DFT results

Q: What does PBEsol give for rubidium strontium tin sulfide (Rb2SrSnS4) (space group I-42m)?
A: The conduction-band effective mass is 0.35 m0.